First-principles data

DFT (PBEsol) run on orthorhombic ZnAlInO4 (Imma) finished: ΔE_f = -2.07 eV/atom
SCAN run on rhombohedral RaSrSeTe (R3m) finished: m_e* = 0.40 m_e
DFT (PBEsol) run on orthorhombic Al2B3N4P (Imm2) finished: mean atomic volume = 8.7 Å³ per atom
LDA (VWN) run on NbTeS (P2/m) finished: theoretical electronic band gap = 0.00 eV
r2SCAN+rVV10 run on monoclinic MnAsS4 (C2/m) finished: net spin moment = 0.38 μB/atom
PET-MAD-S 1.6 (machine-learned potential) run on tetragonal Zn2Ag2Al (I4/mmm) finished: ΔE_f = 0.00 eV/atom
PBE0 run on trigonal LaAlCN2O2 (P3m1) finished: theoretical minimum direct energy gap = 4.990 eV
DFT (PBEsol) run on tetragonal Y2Sc2Sn2N (I4/mmm) finished: electronic density of states near the Fermi level (within about 0.2 eV) = 0.886 states/eV per atom, modulus of rigidity (Hill average) = 50.45 GPa, Hill-averaged Young's modulus = 127.0 GPa, single-crystal elastic constant C11 = 171.1 GPa, single-crystal elastic constant C12 = 55.73 GPa, single-crystal elastic constant C13 = 42.43 GPa